First-principles data

Compound & Space group & Case & Functional & Result \\
\hline
TiAu2 & I4/mmm, no. 139 & arsenic substitutional on gold (As_Au), substitution level 1/18 & vdW-DF2 & electronic DOS in a window of about ±0.4 eV centered on the Fermi energy 0.732 states/eV per atom; spin polarization P close to the Fermi level 8.09 %; total magnetic moment per cell 3.09 Bohr magnetons; maximum spin magnetic moment on a single atom 0.575 Bohr magnetons \\
Rb3NiO2 & - & slab cut parallel to the (100) plane, thickness of about 9 Å, with substitution of the outermost Rb by Na & DFT-PBEsol & maximum spin magnetic moment on a single atom 0.944 Bohr magnetons \\
IrCuAl2 & Cmme & Sn substituting for Al (12-fold site), 1 in 24 & DFT-HSE06 & electronic DOS in a window of about ±0.4 eV centered on the Fermi energy 0.110 states/eV per atom \\
double perovskite Ca2FeOsO6 & - & - & r²SCAN+rVV10 & maximum spin magnetic moment on a single atom 4.040 Bohr magnetons \\